First-principles data

Calculations on a Co_N center in TaN in P-6m2 with RPBE on r2SCAN geometries (remark: not checked against measurements) yield a solution energy of Co relative to bulk Co and N2 of 7.21 eV.
Calculations on Ba_i in a-SiN:H ([H] = 20 at.%) (in charge state +2, E_F = (E_VBM + E_CBM)/2, averaged over the most favourable site per cell) with DFT (r2SCAN) (remark: not checked against measurements; the glass is a bond-switching model; the guest binds to a flaw of the glass in some cells) yield an E_sol (ref. bulk Ba) of -1.53 eV and an E_sol (ref. free Ba atom) of -3.54 eV.
With r2SCAN+rVV10, we obtain for one H2 molecule in BPSG with an atomic ratio B:P:Si = 3:2:14 (modeled as Si28B6P4O75) (energetically preferred site in one glass model, centered 3.09 Å from the nearest atom of the unperturbed network, closest approach H–O at 2.74 Å) (remark: not checked against measurements; the glass is a bond-switching model) a binding energy of the dissolved species in the host (free gas as zero, negative if bound) of -0.13 eV and a zero-point correction to the dissolution energy of 0.06 eV.
With RPBE on r2SCAN geometries, we obtain for Ge on Cu's site in CuAl2 in I4/mcm (remark: not checked against measurements) a dissolution energy of Ge with elemental bulk Ge and Cu as reference states of 1.02 eV.
With PBEsol on r2SCAN geometries, we obtain for interstitially incorporated Mo in amorphous AlN (in charge state +3, E_F = (E_VBM + E_CBM)/2, averaged over the most favourable site per cell) (remark: not checked against measurements; a learned potential made the glass) an E_sol (ref. bulk Mo) of 3.99 eV and an E_sol (ref. free Mo atom) of -3.13 eV.
Calculations on a Cu_Ni center in NiSi in Pnma with PBEsol on r2SCAN geometries (remark: not checked against measurements) yield a dissolution energy of Cu with elemental bulk Cu and Ni as reference states of 1.35 eV.
With r2SCAN+rVV10, we obtain for one NH3 molecule in FSG (SiOF) with 7 at.% F (modeled as Si36F8O68) (energetically preferred site in one glass model, centered 1.19 Å from the nearest atom of the unperturbed network, closest approach N–Si at 1.97 Å) (remark: not checked against measurements; the glass is a bond-switching model) a binding energy of the dissolved species in the host (free gas as zero, negative if bound) of -0.55 eV and a zero-point correction to the dissolution energy of 0.17 eV.
Calculations on one Ne atom in organosilicate glass (SiCOH) with one methyl group to three Si (modelled as Si30C10O55H30) (at one cell's lowest site, centred 2.41 Å from the nearest atom of the undisturbed glass, closest contact Ne to H 2.53 Å) with r2SCAN+rVV10 (remark: not checked against measurements; the glass is a bond-switching model) yield a binding energy of the dissolved species in the host (free gas as zero, negative if bound) of -0.15 eV and a zero-point correction to the dissolution energy of 0.01 eV.
With r2SCAN+rVV10 on r2SCAN geometries, we obtain for cobalt interstitial in amorphous SiOCN with 11% hydrogen (net charge 0, mean of per-cell minimum-energy sites) (remark: not checked against measurements; the glass is a bond-switching model) an E_sol (ref. bulk Co) of 1.91 eV and an E_sol (ref. free Co atom) of -2.98 eV.
Calculations on one Ne atom in a-SiC:H with 42 at.% H (modeled as Si40C44H60) (energetically preferred site in one glass model, centered 2.41 Å from the nearest atom of the unperturbed network, closest approach Ne–H at 2.45 Å) with rev-vdW-DF2 on r2SCAN+rVV10 geometries (remark: not checked against measurements; the glass is a bond-switching model) yield a binding energy of the dissolved species in the host (free gas as zero, negative if bound) of -0.08 eV.
With r2SCAN+rVV10 on r2SCAN geometries, we obtain for an extra Fe atom in amorphous SiO2 (charge +1, Fermi level at mid-gap, mean over cells' lowest sites) (remark: not checked against measurements; a learned potential made the glass) an E_sol (ref. bulk Fe) of 2.78 eV and an E_sol (ref. free Fe atom) of -2.11 eV.
Calculations on an extra aluminum atom in a borosilicate glass with four B to 15 Si atoms (net charge 0, mean of per-cell minimum-energy sites) with HSE06 on r2SCAN geometries (remark: not checked against measurements; the glass is a bond-switching model) yield an E_sol (ref. free Al atom) of -1.19 eV.